First-principles data

With HSE, we obtain for Sr<sub>3</sub>Cl<sub>2</sub>F<sub>4</sub> (Amm2) a theoretical minimum direct energy gap of 7.23 eV.